Compound  Case  Method  Remark  Log10 of the uptake rate on W(110) over that on SiO2 (150 °C)  Log10 of the uptake rate on W(110) over that on SiO2 (250 °C)  Log10 of the uptake rate on W(110) over that on SiO2 (350 °C)
clean W(110) compared with amorphous SiO2 with an OH density of 4.1 nm⁻²  initial uptake of tris(dimethylamino)silane after the inhibitor aniline (100 Pa; a full layer wherever it stays), precursor at 10 Pa  transition-state theory on optB88-vdW//r2SCAN+rVV10 (no better than guessing on published processes)  r2SCAN+rVV10 missed its lab check on sticking probabilities; first steps on ideal surfaces, not a film's selectivity; one patch of a glass that a learned potential made; the slab has a lower form; this approach missed its lab check on selectivity; uptake on W(110) is rough  -4.6  -4.3  -3.7